Calculations on an antiparallel bilayer of Bi2SeTe2 sliding from AbCaB CbAcB to AbCaB AcBaC stacking (sites lettered from the bottom, anions in capitals) with r2SCAN+rVV10 (remark: not checked against measurements) yield a shift in the vacuum electrostatic potential step, Δ(V_above − V_below) of -77.0 mV, a switchable P_2D (half the absolute change in vertical dipole per area) of 0.341 pC/m, an interlayer cohesive energy of 18.17 meV Å⁻², a sliding barrier ΔE of 25.59 meV per unit cell, a sliding barrier per area ΔE/A of 1.609 meV Å⁻² and a maximum interfacial shear stress between the sliding layers of 330 MPa.